Computed values

With LAK on r2SCAN geometries, we obtain for a Zn atom (bonded to 4 O at 1.98 to 2.10 Å) in low-density a-InGaZnO$_4$ (ρ = 4.75 g/cm³) (pristine structure from quench run 7) (remark: such values missed their lab check; a learned potential made the glass) a QCC C_Q for Zn-67 of 13.7 MHz.